Simulation summary

Crystal  Case  Theory  Remark  Result
amorphous WO3 with 4.1 OH/nm² (model of the native oxide on W)  HfCl4 adsorbed on a full inhibitor layer of bis(dimethylamino)dimethylsilane (bound by SiMe2(NMe2)2 + 2 H* → SiC4H13N* + C2H7N; 2.0 per nm²), slab cell with a surface area of 1.46 nm²  ωB97M-V//r2SCAN+rVV10  not checked against measurements; one patch of a glass that a learned potential made; other bonds change too  molecular E_ads, negative for exothermic adsorption -1.48 eV
Mo(CO)6 adsorbed on Mo(110) with an O precoverage of 9.1 nm⁻²  lateral cell area: 1.75 nm²  rev-vdW-DF2  -  d_min(Mo_ads-Mo_surf) 2.83 Å; smallest bond length between C of the adsorbate and Mo of the surface 2.18 Å; smallest bond length between O of the adsorbate and Mo of the surface 2.15 Å; maximum Mo-C bond length within the adsorbate 2.13 Å; maximum C-O bond length within the adsorbate 1.34 Å